At the DFT (LDA) level, NiSe (P42/mmc) (+3% uniaxial strain along [001]) (remark: doubtful: the average over energy may be far from the value at the Fermi level itself, and can even change the other way) shows an electronic DOS in a window of about ±0.2 eV centered on the Fermi energy of 0.709 states/eV per atom.
According to DFT (LDA), the hafnium platinum silicide Hf4PtSi3 (Pm) (+4.5% (001) biaxial strain) has a calculated VBM–CBM gap of 0.00 eV.
At the DFT-PBE level, V2FeAu (P4/mmm) shows a magnetic moment per atom of 0.16 μB per atom.
At the DFT-PBEsol level, Pd3In2Bi2 intermetallic (C2/m) shows an electronic DOS in a window of about ±0.2 eV centered on the Fermi energy of 0.426 states/eV per atom.
According to PET-OMat-S (machine-learned potential), cubic PTO (Pm-3m) (under 4 GPa pressure) has a lowest zone-centre optic mode frequency (negative when imaginary) of -164.2 cm^-1.
According to DFT-PBEsol, the indium gallium titanium antimonide InGa2TiSb4 (Pmm2) has a ΔEf of 0.03 eV per atom.
According to DFT-PBEsol, InGaPSb (Pmm2) (-1.2% biaxial strain in the (100) plane) has a volume per atom of 26.4 A^3/atom.
According to DFT (LDA), hafnium silicate (HfSiO4) (Cmmm) has a Debye temperature ΘD from the average sound velocity of 671.8 K.
At the revTPSS level, MnSiCO (Cm) (-0.75% biaxial strain in the (001) plane) shows a hole conductivity effective mass (directional harmonic mean) of 1.125 mₑ and a largest atomic spin magnetic moment of 4.132 μ_B.
According to DFT-PBEsol, GeLi8O8Si (Amm2) (+0.5% uniaxial strain parallel to [010]) has a calculated VBM–CBM gap of 4.35 eV.
According to DFT-PBEsol, Al3AsP2 (P3m1) (ε = +1% along [0001], all other strain components zero) has a lowest zone-centre optic mode frequency (negative when imaginary) of 75.52 cm^-1 and a mean electronic dielectric constant ε∞ of 8.740.
At the GFN1-xTB (tight binding) level, B2NP (P-4m2) (-2.4% (001) biaxial strain) shows a hole conductivity effective mass (directional harmonic mean) of 0.383 mₑ, an elastic strain energy of 16.24 meV per atom and a direction-averaged in-plane stress σip (positive for tension) of -12.71 GPa.
At the PET-OMat-S (machine-learned potential) level, the titanium tantalum niobium nitride TiTaNb4N6 (P3m1) (+2.25% shear deformation between [0001] and [1-100]) shows an elastic strain energy of 3.055 meV per atom and a shearing stress (τ) of 4.069 GPa.
At the DFT (LDA) level, the tantalum vanadium oxide TaVO5 (Pmn2_1) shows a hole conductivity effective mass (directional harmonic mean) of 2.279 mₑ.
At the DFT-PBE level, ZrTaAl2 (P3m1) shows a ρ of 7.288 g/cm³, a ⟨dNN⟩ of 2.871 Å, an a-axis length of 2.982 Å, a lattice constant c of 28.94 Å and an average distance from the Zr site to its 12 nearest neighbors of 3.087 Å.
According to DFT-PBE, SrHgPbSe3 (P-6) has a volume per atom of 39.6 A^3/atom.
At the DFT-PBE level, Ge3N8Si3 (Cc) (-1.2% (001) biaxial strain) shows a longest center-to-vertex distance in the N coordination polyhedron of 1.876 Å and a lattice strain perpendicular to the (001) planes of 0.732 %.
At the DFT-PBE level, Ge2Si2TaTi (C2) shows a ΔEf of -0.39 eV per atom.
At the DFT-r2SCAN level, CaIrOS2 (Cmcm) (under 5 GPa pressure) shows an a-axis length of 3.576 Å, a lattice parameter b of 10.96 Å, a lattice constant c of 7.923 Å, a ρ of 6.682 g/cm³, a ⟨dNN⟩ of 2.248 Å and a shortest center-to-vertex distance in the Ir coordination polyhedron of 2.154 Å.
According to WC, Cd2SSe (Cm) has a calculated VBM–CBM gap of 0.66 eV.
According to DFT (LDA), rhombohedral LAO (R-3c) (+3% (0001) biaxial strain) has a conduction-band effective mass of 1.08 mₑ.
According to DFT-PBE, hafnium dihydride (HfH2) (I4/mmm) (fixed TiH2 cell) has an electronic DOS in a window of about ±0.2 eV centered on the Fermi energy of 0.233 states/eV per atom.
At the DFT-PBEsol level, BaO2STi (Pm) (-2.4% uniaxial strain parallel to [010]) (remark: doubtful) shows a conduction-band effective mass of 1.09 mₑ.
At the MACE-MPA-0 (machine-learned potential) level, MnFePdNi5 intermetallic (P4/mmm) shows a volume per atom of 11.9 A^3/atom.